Computed values

Li2Cr2O7 [P21/c] was studied in HSE06, where its theoretical least direct gap equals 3.97 eV.
CuVO3 [R3c] was studied in r²SCANh, where its theoretical least direct gap equals 1.38 eV, its density equals 5.45 g/cm³ and its energy above competing phases equals 111 meV/atom.
Aurivillius-phase SrBi2Ta2O9 [Cmc21] was studied in HSE06, where its theoretical least direct gap equals 3.78 eV. Measurements on it find a band gap of 3.94 eV (photoconductivity).
Within HSE06, Be4TeS3 [Pmc21] is found to have a theoretical least direct gap of 3.76 eV, a density of 3.35 g/cm³ and an energy above competing phases of 70 meV/atom.
Within HSE06, trigonal As14Ba14Hg7KNa13Ra7S14 [P3] is found to have a theoretical least direct gap of 1.73 eV.
tetragonal As4GaK4LiMg2 [I-42m] was studied in HSE06, where its theoretical least direct gap equals 1.93 eV.
Within HSE06, monoclinic Al3SbTe3 [Pc] is found to have a theoretical least direct gap of 1.80 eV and a theoretical band gap with spin-orbit coupling of 1.64 eV.
monoclinic lithium metahafnate [C2/m] was studied in HSE06, where its theoretical least direct gap equals 6.32 eV.